Computed values

## TiTaCo4Ir2 [Pmm2]
DFT (LDA) results
remark: doubtful
mean atomic volume: 12.1 A^3/atom

## C5Si5Sn6 [P3m1]
MACE-MPA-0 (machine-learned potential) results
G_Hill: 31.78 GPa
polycrystalline Young's modulus (Hill): 85.80 GPa
second-order elastic constant C11: 129.6 GPa
second-order elastic constant C12: 69.49 GPa
second-order elastic constant C13: 76.74 GPa
second-order elastic constant C33: 158.7 GPa

## AuAlTe2 [I-42d]
DFT (LDA) results
θD from elastic constants: 178.8 K

## Co2GaNi [P4/mmm]
DFT (r2SCAN) results
lowest zone-center optical phonon frequency (negative if imaginary): 157.4 1/cm